When tetragonal CsCd$_{4}$Bi$_{3}$ (P4/mmm, no. 123) (+1.2% [110] uniaxial strain) is calculated with DFT (PBEsol), the volume is 33 Å³/atom.

When trigonal MnCo$_{4}$Pd (P3m1, no. 156) is calculated with PET-OMat-S (machine-learned potential), the volume is 12 Å³/atom.